Computed values

AlNi3Te4Br4 (No. 1); rev-vdW-DF2; average nearest-neighbor distance around Al (CN = 6) 2.636 Å
Sc2Ti2Ni8AlGa3 (No. 8); r²SCAN; average nearest-neighbor distance around Al (CN = 6) 2.405 Å; average nearest-neighbor distance around Ga (CN = 6) 2.409 Å
YMn3Al2Ga2O12 (No. 12); HSE06 (remark: not the ground state); average nearest-neighbor distance around Al (CN = 6) 1.905 Å; average nearest-neighbor distance around Ga (CN = 6) 1.959 Å
Sr3PtAlIn2Sn2 (No. 38); r²SCAN; average nearest-neighbor distance around Al (CN = 6) 2.915 Å
AlIn3SbTe3 (No. 71); r²SCAN; average nearest-neighbor distance around Al (CN = 6) 2.997 Å
Al3NiTe4Br4 (No. 1); rev-vdW-DF2; average nearest-neighbor distance around Al (CN = 6) 2.756 Å
Cu4Al3GaO8 (No. 12); r²SCAN; average nearest-neighbor distance around Al (CN = 6) 1.912 Å; average nearest-neighbor distance around Ga (CN = 6) 1.968 Å